Formula	Space group	Case	Method	Remark	Result
(10-10) slab in vacuum with 6 cation layers cleaved from bulk wurtzite ZnO (space group P6_3mc)	-	cell: 2×1, cell area: 34 Å², H2O uptake: 2 per face per cell	r²SCAN on r²SCAN+rVV10 geometries	the same calculation in r2SCAN+rVV10 missed its lab check	specific surface energy (mean of both faces, relative to the crystal and free H2O at 0 K) -0.21 J/m^2; E_ads per H2O on the clean slab (negative if exothermic) -1.390 eV
tantalum disilicide	#180	V_Ta–V_Si complex	r²SCAN + transition-state theory with r²SCAN vibrations	this method missed its lab check on diffusion in compounds; a lower path may exist	log10 Dd ∥ c (defect diffusivity in cm²/s, T = 300 °C) -28.3
amorphous TiO2 with 4.1 OH per nm²	-	reaction HfCp2Me2 → Hf(C5H5)2Me* + Me* (HfCp2Me2 = bis(cyclopentadienyl)dimethylhafnium), 1.46 nm² cell, gas at 10 Pa	transition-state theory on rev-vdW-DF2//r²SCAN+rVV10	this method missed its lab check on sticking probabilities; a lower path may exist; one patch of a glass that a learned potential made; the product can fall back, so it assumes a further step that takes 1 s; with estimated vibrations	base-10 logarithm of the per-site net rate in s⁻¹ at 150 °C, assuming no competing reactions -1.8; base-10 logarithm of the per-site net rate in s⁻¹ at 250 °C, assuming no competing reactions -4.5; base-10 logarithm of the per-site net rate in s⁻¹ at 350 °C, assuming no competing reactions -6.4; base-10 logarithm of the per-site net rate in s⁻¹ at 450 °C, assuming no competing reactions -7.7
the reaction TiBr4* → TiBr3* + Br* on Si-terminated TiSi(210) (axes b < c < a)	-	-	r²SCAN+rVV10//rev-vdW-DF2	the same calculation in rev-vdW-DF2 missed its lab check	energy barrier for the surface reaction from the adsorbed initial state 0.05 eV; Ea,app (from the gas-phase reactant) -2.45 eV
CH3C(CH)O* → CH3C(C)O* + H* on Ru(10-15)	-	-	optB88-vdW//rev-vdW-DF2	the same calculation in rev-vdW-DF2 missed its lab check	energy barrier for the surface reaction from the adsorbed initial state 0.14 eV
Cu adatom (single) on Cu(100), top layer Cu_3Ta in composition	-	-	transition-state theory on PBEsol with r²SCAN+rVV10's prefactor	not checked against measurements; the adatom is partly embedded, or the surface buckles under it; the added element's arrangement is assumed	hopping rate per path in the easiest direction at 25 °C 16 s⁻¹; hopping rate per path in the easiest direction at 100 °C 3100 s⁻¹; hopping rate per path in the easiest direction at 250 °C 1.3e+06 s⁻¹; hopping rate per path in the easiest direction at 400 °C 3.7e+07 s⁻¹
clean W(110)	-	ordered monolayer of the carboxylic acid C12H24O3 (R-COOH → RCOO* + ½ H2, R = 11-hydroxyundecyl), 3.54 × 10¹⁴ molecules/cm², 1 per cell	BEEF-vdW on rev-vdW-DF2 geometries	this kind of calculation missed its lab check; such changes were mostly too negative; a carboxylate has bent over, and binds through its carbon too	work-function modification Δϕ due to the coating -1.60 eV
elementary step C2H2_ad → 2 CH_ad on Ir(111) with a B precoverage of 23.3 × 10¹⁴ atoms/cm²	-	supercell area of 1.03 nm²	harmonic transition-state theory on optB88-vdW//rev-vdW-DF2	the same calculation in rev-vdW-DF2 missed its lab check on clean surfaces' barriers; the surface itself rearranges; the layer rearranges into a lower form than its reference; the saddle has no imaginary mode on a rigid slab; the layer rearranges into a higher form than its reference, and a lower one may exist; the search may have missed a lower arrangement of the layer	base-10 logarithm of the per-site reverse rate constant in s⁻¹ at 300 °C and unit coverages -10.3
perovskite SrTiO3 with 2 Sr replaced by La and 2 Ti by Ga in a supercell of 8 formula units	-	one quasi-random cell, stress-free, space group Amm2, pseudocubic axes a ≤ b ≤ c, single domain at 0 K and fixed strain	r²SCAN+rVV10 with PBEsol's Born charges and ε∞	this method missed its lab check; a very soft mode makes the permittivity uncertain along one axis; functionals disagree over twofold along one direction; functionals disagree on whether it's polar; the cell is polar, so this may be a frozen ferroelectric's response; its symmetry isn't settled; omits the quantum motion that keeps real SrTiO3 non-polar	mean static dielectric constant ε0 1170; εs along a 3170; εb(0) 176; static permittivity εc 176
gas-phase dissociative ionization e⁻ + InMe2(StBu) → InMe2⁺ + StBu + 2 e⁻	-	-	ωB97M-V//ωB97X-D3(BJ)	not checked against measurements	thermochemical reaction threshold ΔE(0 K) 9.04 eV
the reaction AlH(N(CH3)2)* → AlH* + N(CH3)2* on Al/Rh-terminated RhAl(110)	-	-	harmonic transition-state theory on rev-vdW-DF2	this method missed its lab check on barriers	log10 of the rate constant of the forward reaction in s⁻¹ at 200 °C 1.4; log10 of the rate constant of the forward reaction in s⁻¹ at 300 °C 3.1; log10 of the rate constant of the forward reaction in s⁻¹ at 400 °C 4.3; base-10 logarithm of the per-site reverse rate constant in s⁻¹ at 300 °C and unit coverages 10.8
In-Ga-Zn oxide (amorphous, 2:1:1 metal atomic ratio)	-	O atom (bonded to 2 In and 1 Ga; 2.68 Å from the defect) at interstitial H (charge -1; as H on metal; nearest metals Zn at 1.6 Å, In at 2.0 Å, In at 2.4 Å, Zn at 2.8 Å and Ga at 3.7 Å)	r²SCAN	such values missed their lab check; a learned potential made the glass; usually not the lowest form at this charge; includes a lasting rearrangement of the glass	oxygen-17 quadrupolar coupling C_Q 5.37 MHz; quadrupolar asymmetry 0.27
amorphous ternary oxide containing gallium and zinc in a mole ratio of 1 to 5	-	Ga atom (bonded to 4 O at 1.83 to 1.93 Å), defect-free quenched configuration #1	LAK on r²SCAN geometries	such values missed their lab check; a learned potential made the glass; the sign means little, as η is near 1	⁷¹Ga quadrupole coupling C_Q (eQV_zz/h) 13.7 MHz
amorphous SiO2 with 4.1 OH per nm²	-	S atom (in a molecule with no bond to the surface; bonded to H and C; accepting 2 H bonds from O) of intact adsorbed BuSH, coverage 0.69 per nm²	r²SCAN ΔSCF on r²SCAN+rVV10 geometries	its lab check passed, but had no case like this; one small patch, and a learned potential made the glass; the surface is metastable, as it has a lower form	S 2p3/2 BE (vs. E_vac of the adsorbate-free surface, one-point calibration to experiment) 169.57 eV
MoCl5/β-Si3N4(0001) with 6.0 F nm⁻² and 6.0 NH nm⁻²	-	non-dissociative adsorption, θ = 0.67 nm⁻²	RPBE-D3//r²SCAN+rVV10	not checked against measurements	Ead (negative values indicate attraction to the surface) -0.49 eV
clean Pd(111)	-	surface Pd atom (bonded to 12 Pd; 2.2 Å below the surface's top heavy atom; one of 16 alike)	RPBE ΔSCF on r²SCAN+rVV10 geometries	-	Pd 3d5/2 core-level binding energy relative to EF (calibrated against one experimental peak) 335.02 eV; XPS chemical shift of Pd 3d5/2 from the substrate component -0.06 eV